Computed values

With PBEsol, we obtain for PdAu2Cu3Sn6 [R3, rhombohedral] a theoretical electronic band gap of 0.00 eV.